First-principles data

SnPb2GeTe4 (01-15) surface (space group R3m, no. 160) | r2SCAN | E_surf: 0.2 J m⁻²
Ca2Mg2Cu6Zn9 (space group R-3m), (11-23) surface | r2SCAN | E_surf: 1.1 J m⁻²
AlCrSi (105) surface (space group I4mm, no. 107) | r2SCAN | E_surf: 1.9 J m⁻²
Sn2Rb2O3 (100) surface (space group Pnma, no. 62) | r2SCAN | E_surf: 0.1 J m⁻²
Ba3MgTe2S3 (space group Imm2), (100) surface | r2SCAN+rVV10 | E_surf: 0.5 J m⁻²
Mo2Ir3B5 (space group Imm2), (010) surface | r2SCAN | E_surf: 2.9 J m⁻²
Sn4AlInNa2 (101) surface (space group Cc, no. 9) | r2SCAN+rVV10 (remark: may be polar) | E_surf: 0.7 J m⁻²
IrRuCa (101) surface (space group Imma, no. 74) | r2SCAN | E_surf: 1.6 J m⁻²
AgLa3 (001) surface (space group P4/mmm, no. 123) | r2SCAN | E_surf: 0.7 J m⁻²
MgHgSn2P4 (space group I-4), (101) surface | r2SCAN+rVV10 (remark: may be polar) | E_surf: 0.9 J m⁻²
CsAsS (space group C2/m), (111) surface | r2SCAN+rVV10 (remark: perhaps lowered by a distortion) | E_surf: 0.2 J m⁻²
Zr4O5N2 (021) surface (space group Fmm2, no. 42) | r2SCAN | E_surf: 1.2 J m⁻²
Cs4MgBi2 (space group R-3m), (0001) surface | r2SCAN | E_surf: 0.1 J m⁻²
CsW2(NO2)F14 (space group P-1), (1-10) surface | r2SCAN+rVV10 | E_surf: 0.2 J m⁻²
Cu3Zn3In (space group I4mm), (001) surface | r2SCAN | E_surf: 0.7 J m⁻²
Ga2CaO4 (110) surface (space group Pna2_1, no. 33) | r2SCAN (remark: may be polar) | E_surf: 1.3 J m⁻²